- AlMn$_6$Ge [Cmmm, no. 65]: r²SCAN bulk modulus 119 GPa
- skutterudite cobalt triantimonide: r²SCAN bulk modulus 92 GPa; vs measured: bulk modulus 90 GPa (skutterudite, 298 K, 99% dense)
- pyrochlore V$_2$Ho$_2$O$_7$: r²SCAN bulk modulus 217 GPa
- GdSb$_2$ [Cmce, no. 64]: r2SCAN+rVV10 bulk modulus 64 GPa
- Ag2SnTeS2 [Cmc21]: r2SCAN+rVV10 bulk modulus 51 GPa
- NiYSr [Cmcm, no. 63]: r²SCAN bulk modulus 29 GPa
- InCo$_2$Dy$_2$ [Cmmm, no. 65]: r²SCAN bulk modulus 76 GPa
- CuZr$_2$Ge$_4$ [Cmcm, no. 63]: r2SCAN+rVV10 bulk modulus 126 GPa